Computed values

Task: estimate the LDA result for rock-salt magnesium sulfide (No. 225).
Answer: calculated E_gap 2.59 eV

Q: What does PBEsol give for Al2W3Ti3 (No. 155)?
A: The mean atomic volume is 15.5 Å^3/atom.

Task: estimate the PBEsol result for W2MoTa (No. 123).
Answer: elastic constant C33 486.3 GPa, elastic constant C44 114.2 GPa, direction-averaged Drude plasma frequency 6.985 eV, Drude plasma frequency for light polarized in the basal plane 6.935 eV, free-carrier plasma energy in the c direction 7.084 eV and ρ_0λ averaged over transport directions 9.917 10⁻¹⁶ Ω m²

Q: What does PBE+D3(BJ) give for cubic BAs (F-43m) (at 12 GPa)?
A: The hole conductivity effective mass (directional harmonic mean) is 0.234 m₀.

Task: estimate the PET-MAD-S 1.6 (machine-learned potential) result for HfNbC2 (P4/mmm).
Answer: mean atomic volume 11.8 Å^3/atom

Task: estimate the r2SCAN result for alpha-diplatinum silicide (+2.25% shear deformation between [100] and [001]).
Answer: N(E) within ~0.2 eV of E_F 0.236 states/eV per atom, avg. Fermi velocity v_F 11.11 10⁵ m/s, direction-averaged Drude plasma frequency 7.396 eV, ρ_0λ averaged over transport directions 10.89 10⁻¹⁶ Ω m², E_strain 1.639 meV atom⁻¹ and tangential stress 1.464 GPa

Task: estimate the GW (G0W0@PBEsol) result for w-aluminum nitride (under biaxial strain of +2% in the (0001) plane, other dimensions fixed).
Answer: calculated E_gap 5.33 eV
When unstrained AlN (hexagonal, P63mc) is measured, the band gap is 5.9 eV (293 K).

Q: What does r2SCAN give for zinc-blende ZnS (F-43m)?
A: The hole conductivity effective mass (directional harmonic mean) is 0.399 m₀.
When it is measured, the hole mass is 0.59 m_e (zincblende, 300 K).